Calculated properties

LAK on r2SCAN geometries predicts that an In atom (neighbours O at 2.11, 2.11, 2.11 and 2.17 Å; nearest metal Zn at 3.07 Å; 2.05 Å from the defect) with the most spin in its sphere at an O vacancy (charge +1; the missing O was bonded to 1 In, 1 Ga and 2 Zn; nearest metals Zn at 1.8 Å, In at 2.0 Å, Zn at 2.3 Å, Ga at 2.5 Å and Zn at 3.2 Å) in amorphous mixed oxide of indium, gallium and zinc in the atomic proportions 1:1:2 (remark: not checked against measurements; a learned potential made the glass; it may ionize in a larger cell; the isotropic part lacks core polarization; this form is never the stable one in HSE06) has a Fermi contact term for ¹¹⁵In of 2341 MHz, a ¹¹⁵In HFCC (smallest-magnitude principal component) of 2282 MHz, a middle eigenvalue of the In-115 hyperfine matrix (ordered by magnitude) of 2285 MHz and a ¹¹⁵In HFCC (largest-magnitude principal component) of 2457 MHz.
RPBE ΔSCF on r2SCAN+rVV10 geometries predicts that a surface Mo atom (bonded to 2 O, H and 10 Mo; 1.1 Å below the adsorbate-free surface's top heavy atom; one of 3 alike) beside reacted trisilylamine (split into H6NSi3 (on Mo and O) and 3 × H (on Mo)) on O-covered Mo(110) (0.50 ML, threefold sites, 2×1) (0.89 nm⁻² coverage) (remark: its lab check passed, but had no case like this; other products may be lower) has a Mo 3d5/2 binding energy (referenced to the Fermi level, calibrated to one measured line) of 228.26 eV and a Mo 3d5/2 BE shift from the substrate signal of 0.37 eV.
LC-ωPBE-D3(BJ)/SMD//B3LYP-D4 with no outer waters predicts that the aqueous half-reaction [Cr(OH)(H2O)5]²⁺ + H⁺ + e⁻ ⇌ [Cr(H2O)6]²⁺ (remark: the same calculation in ωB97M-V/SMD missed its lab check; the method's mean absolute error on like measurements is 0.44 V) has a standard electrode potential vs SHE of 0.28 V.
HSE06 on r2SCAN geometries predicts that an O atom (bonded to 1 In, 1 Ga and 1 Zn; 2.72 Å from the defect) at interstitial H (charge -1; as H on metal; nearest metals Ga at 1.7 Å, Zn at 1.8 Å, Ga at 2.2 Å, Ga at 2.6 Å and In at 3.5 Å) in amorphous mixed oxide of indium, gallium and zinc in the atomic proportions 1:3:6 (remark: such values missed their lab check; a learned potential made the glass; usually not the lowest form at this charge; the sign means little, as η is near 1) has an oxygen-17 quadrupolar coupling C_Q of 4.78 MHz.
HSE06 ΔSCF on r2SCAN geometries gives the Mo_Sn defect in rutile SnO2 (charge +2, atom: Sn with 6 O at 2.02 to 2.18 Å, 3.2 Å from the defect) (remark: such values missed their lab check, which had only other elements) a change in tin 3d binding energy from its perfect-crystal value of 1.01 eV.
DFT-r2SCAN predicts that a Zn atom (bonded to 4 O and 1 H; to 5 O without the defect; 1.98 Å from the defect) at an O vacancy holding one H (charge -1; as H on metal; the missing O was bonded to 1 In and 2 Zn; nearest metals Zn at 1.8 Å, Zn at 2.0 Å, In at 2.2 Å, In at 3.2 Å and Zn at 3.3 Å) in amorphous indium-zinc oxide (1:2 In:Zn) (remark: such values missed their lab check; a learned potential made the glass; it may ionize in a larger cell; metals trap two of the electrons, and in HSE06 such forms are almost never as stable as charge +1) has a ⁶⁷Zn C_Q of -10.0 MHz and an asymmetry parameter of the nuclear quadrupole interaction of 0.36.
B2GP-PLYP-D3(BJ)//ωB97X-D3(BJ) gives gaseous WOF⁻ (triplet, anion of: fluorooxotungsten) (remark: the singlet is spin-contaminated, so the true gap is probably about twice this; a ground state's spin is unsure) an electronic energy of the singlet state with respect to the triplet state of 0.27 eV.
DFT-PBEsol gives wurtzite AlN co-doped with Mg (16.7% of cation sites) and Hf (16.7% of cation sites) ((0001) film, +1% biaxial strain, one Al32Mg8Hf8N48 SQS, single-domain) (remark: not checked against measurements) an elastic stiffness coefficient c11 (Voigt notation) of 283 GPa, an elastic stiffness coefficient c12 (Voigt notation) of 129 GPa, an elastic stiffness coefficient c13 (Voigt notation) of 119 GPa, an elastic stiffness coefficient c33 (Voigt notation) of 182 GPa and an elastic stiffness coefficient c44 (Voigt notation) of 98 GPa.